Formula, Space group, Case, Functional, Remark, Result
monoclinic HfO2, "P2_1/c, #14", "Mg_Hf-Zr_Hf complex, charge -1, spin 1/2, about C1 symmetry, nucleus: O with 2 Hf at 2.16 to 2.23 Å and 1 Mg at 2.17 Å, with the most spin", r2SCAN on HSE06 geometries, this charge is never the stable one, CQ(¹⁷O) -13.3 MHz; spin density integrated over the atom's Voronoi cell 0.773 electrons
alpha-Al2O3, "R-3c, #167", "C_Al-Mg_Al complex, charge +2, spin 1, about C1 symmetry, nucleus: O with 4 Al at 1.86 to 2.03 Å, 2.5 Å from the atom with the most spin", DFT-HSE06, "the sign means little, as η is near 1", CQ(¹⁷O) 0.93 MHz; asymmetry parameter of the electric-field-gradient (EFG) tensor 0.91